First-principles data

compound  symmetry  observed  theory  result
Tl₄MnS₃  P3m1, trigonal  -  r²SCAN  highest magnetic moment on any atom 4.04 μ_B; μ0M 0.00 T; energy of the lowest non-ferromagnetic order relative to the ferromagnetic state -72 meV per magnetic atom
CoF₃ (cobalt(III) fluoride)  I4/mcm, tetragonal  CoF3 (R-3c): ordered moment 4.4 μB (for Co, 4.2 K)  HSE06  highest magnetic moment on any atom 3.16 μ_B; μ0M 0.00 T; energy of the lowest non-ferromagnetic order relative to the ferromagnetic state -180 meV per magnetic atom
NaCoF₃  P2₁/m, monoclinic  NaCoF3 (Pnma): ordered moment 3.4 μB (for Co, 4.2 K)  r2SCAN+U  highest magnetic moment on any atom 2.63 μ_B
MnAuGa  P6̄2m, hexagonal  -  r²SCAN  highest magnetic moment on any atom 4.19 μ_B; μ0M 0.99 T; magnitude of the spin polarisation P at the Fermi energy 23 %; energy of the lowest non-ferromagnetic order relative to the ferromagnetic state 43 meV per magnetic atom
TcSb₂  Pnnm, orthorhombic  -  r2SCAN+rVV10  highest magnetic moment on any atom 0.78 μ_B; μ0M 0.17 T; magnitude of the spin polarisation P at the Fermi energy 62 %; energy of the lowest non-ferromagnetic order relative to the ferromagnetic state 26 meV per magnetic atom
LiCrVTe3  R3c  -  r2SCAN+rVV10  highest magnetic moment on any atom 3.43 μ_B; μ0M 0.52 T; magnitude of the spin polarisation P at the Fermi energy 99 %; energy of the lowest non-ferromagnetic order relative to the ferromagnetic state 50 meV per magnetic atom
Sc₂VMoC₄  P6̄m2, hexagonal  -  r²SCAN  highest magnetic moment on any atom 0.06 μ_B; μ0M 0.01 T; magnitude of the spin polarisation P at the Fermi energy 8 %; energy of the lowest non-ferromagnetic order relative to the ferromagnetic state -1 meV per magnetic atom
MgNb3O6  C2/m  -  r²SCAN  highest magnetic moment on any atom 0.23 μ_B; μ0M 0.10 T; magnitude of the spin polarisation P at the Fermi energy 85 %; energy of the lowest non-ferromagnetic order relative to the ferromagnetic state 1 meV per magnetic atom